Calculated properties

crystal & case & method & quadrupolar coupling constant χ of oxygen-17 [MHz] & net unpaired spin inside the atomic Voronoi polyhedron [electrons] \\
\hline
alpha-quartz silicon dioxide & B-vacancy pair (B_Si–Vac_O), charge 0, spin 1/2, about C1 symmetry, nucleus: O with 1 B at 1.36 Å and 1 Si at 1.62 Å, 3.55 Å from the atom with the most spin & r2SCAN on HSE06 geometries & -5.62 & 0.016 \\